| crystal | case | theory | remark | result |
|---|---|---|---|---|
| SiSiSi ring adsorbed on Ru(10-15) | - | rev-vdW-DF2 | an adsorbate's atoms are at most weakly bonded to each other | shortest Si-Ru distance (adsorbate Si, surface Ru) 2.43 angstrom; longest Si-Si bond length in the adsorbate 2.83 angstrom |
| SiH3SiH2SiH2 on the Ru/Si-terminated CsCl-type RuSi(110) surface | - | rev-vdW-DF2 | an adsorbate has partly split | shortest Si-Ru distance (adsorbate Si, surface Ru) 2.41 angstrom; shortest H-Ru distance (adsorbate H, surface Ru) 1.73 angstrom; longest Si–H bond in the adsorbed species 1.71 angstrom; longest Si-Si bond length in the adsorbate 2.92 angstrom |
| trisilylamine adsorbed on bare RuAl(110) | coverage 1.00 per nm², reacted: split into Si3NH4 (on Al and Ru) and 5 × H (on Ru), 5 Si-H bonds opened | rev-vdW-DF2 | - | shortest adsorbate–surface Si–Ru distance 2.36 angstrom |